The reaction P=O + H2 → P(H)-OH of one molecule with one P=O bond in amorphous phosphosilicate with a 1:8 phosphorus-to-silicon atom ratio (represented by Si₃₂P₄O₇₄) (at one 1.45 Å bond picked as typical, with the attacked P bonded to O at 1.45, O at 1.57, O at 1.58 and O at 1.58 Å, and the double bond's O to 1 P, before the molecule comes) was studied in r2SCAN+rVV10 (remark: the glass is a bond-switching model), where its Bader charge of the attacked P equals 3.74 e and its Bader charge of the double bond's O equals -1.45 e.
Within r2SCAN+rVV10, the reaction P-O + HBr → P-Br + H-O of one molecule with one P-O bond in BPSG oxide with atomic ratios B/Si = 3/14 and P/Si = 2/14 (simulation cell Si₂₈B₆P₄O₇₅) (at one 1.58 Å bond picked as typical, with the attacked P bonded to 4 O, and the leaving O to 1 B and 1 P at an angle of 140° to the bond, with the molecule beside it, before it reacts) (remark: the glass is a bond-switching model) is found to have a Bader charge of the attacked P of 3.81 e, a Bader charge of the leaving O of -1.58 e, a Bader charge of the molecule's Br of -0.47 e and a Bader charge of the transferred H of 0.41 e.